Simulation summary

We ran r2SCAN on rhombohedral Ga3Al2PAs4 (R3m, #160) (uniaxial [11-20] strain of -0.8%) and found that its lowest optical phonon at the zone centre (negative if imaginary) is 48.78 cm⁻¹.
We ran r2SCAN on orthorhombic Li2TiO3 (lithium metatitanate) (Cmmm, #65) (keeping the Li2ZrO3 lattice) and found that its lowest optical phonon at the zone centre (negative if imaginary) is -359.7 cm⁻¹.
When monoclinic Mg2CoZn2Cu (C2/m, #12) is calculated with PET-OMat-S (machine-learned potential), the lowest optical phonon at the zone centre (negative if imaginary) is 84.67 cm⁻¹.
We ran PBEsol on tetragonal BaSrLa4Cd2O10 (I422, #97) (keeping the BaSrLa4Zn2O10 lattice) and found that its lowest optical phonon at the zone centre (negative if imaginary) is 15.12 cm⁻¹, its mean electronic relative permittivity is 5.062, its long-wavelength refractive index (mean over directions) is 2.250 and its birefringence (extraordinary less ordinary index) is -0.029.
We ran rev-vdW-DF2 on 3R-molybdenum(IV) selenide and found that its lowest optical phonon at the zone centre (negative if imaginary) is 165.0 cm⁻¹.
When orthorhombic Zr2WSi6 (C222, #21) is calculated with HSE06, the lowest optical phonon at the zone centre (negative if imaginary) is 108.4 cm⁻¹.
When Y2PtPdP2 (P-6m2) is calculated with PET-OMat-S (machine-learned potential), the lowest optical phonon at the zone centre (negative if imaginary) is 61.21 cm⁻¹.
When monoclinic HgN6 (C2, #5) (keeping the ZnN6 lattice) is calculated with PET-OMat-S (machine-learned potential), the lowest optical phonon at the zone centre (negative if imaginary) is -51.74 cm⁻¹.
We ran LDA on rhombohedral As4Te3 (R-3m, #166) (at 1.5 gigapascals) and found that its lowest optical phonon at the zone centre (negative if imaginary) is 57.64 cm⁻¹.
We ran PET-OMat-S (machine-learned potential) on tetragonal Pd4PtAg4 (I4/mmm, #139) (uniaxial [001] strain of +1%) and found that its lowest optical phonon at the zone centre (negative if imaginary) is 94.30 cm⁻¹.
We ran PBEsol on Nb5VCN5 (P3m1) and found that its lowest optical phonon at the zone centre (negative if imaginary) is 91.28 cm⁻¹, its resistivity from phonons at 300 K (in the basal plane) is 17.98 μΩ cm, its resistivity from phonons at 300 K (along c) is 80.96 μΩ cm, its electron-phonon coupling constant λ is 0.186 and its electrons' mean free path at 300 K is 10.30 nm.
We ran rVV10 on trigonal GeTe2 (germanium ditelluride) (P-3m1, #164) (keeping the SiTe2 lattice) and found that its lowest optical phonon at the zone centre (negative if imaginary) is 69.85 cm⁻¹.
When monoclinic Ga3AlPN3 (Pm, #6) (uniaxial [100] strain of +1.6%) is calculated with SevenNet-0 (machine-learned potential), the lowest optical phonon at the zone centre (negative if imaginary) is 92.11 cm⁻¹.
When hexagonal AgCuGa2O4 (P-6m2, #187) is calculated with PBEsol, the lowest optical phonon at the zone centre (negative if imaginary) is 44.86 cm⁻¹.
When orthorhombic W2IrPt (Pmmm, #47) is calculated with PET-OMat-S (machine-learned potential), the lowest optical phonon at the zone centre (negative if imaginary) is 102.3 cm⁻¹.
We ran MACE-MPA-0 (machine-learned potential) on In4Al3As2Sb5 (R3m) (+2% uniaxial strain along [0001]) and found that its lowest optical phonon at the zone centre (negative if imaginary) is 21.70 cm⁻¹.